Computed values

PBEsol predicts that trigonal CaAu2AgZn2 in P-3m1 has a bulk elastic modulus of 76 GPa.